Calculated properties

At the HSE06 ΔSCF on r2SCAN+rVV10 geometries level, an N atom (bonded to 2 C and Si; accepting an H bond from O) of intact adsorbed SiMe2(NMe2)2 on hydroxyl-covered monoclinic HfO₂(1̄11) with OH densities of 2.3 nm⁻² (terminal) and 2.3 nm⁻² (bridging) (coverage 0.76 per nm²) (remark: not checked against measurements) shows a core-level N 1s binding-energy shift (relative to N bonded to 2 C and Si in gaseous SiMe2(NMe2)2) of 0.16 eV.